First-principles data

Task: estimate the transition-state theory on HSE06-D3(BJ)//r²SCAN+rVV10 result for the reaction O-H* + Hf(MeCp)2Me(OMe) → O-Hf(MeCp)2(OMe)* + CH4 (Hf(MeCp)2Me(OMe) = methoxo(methyl)bis(methylcyclopentadienyl)hafnium) at a full inhibitor layer of butylphosphonic acid (bound by BuPO3H2 + OH* → PC4H10O3* + H2O; 3.4 per nm²) on amorphous SiO₂ with 4.1×10¹⁴ OH/cm² (1.45 nm² surface unit cell, gas-phase pressure of 10 Pa) (remark: not checked against measurements; from a constrained structure, not a true saddle; one patch of a glass that a learned potential made; the slab has a lower form; with estimated vibrations).
Answer: base-10 logarithm of the unimolecular rate constant from the adsorbed state in s⁻¹ at 250 °C -35.3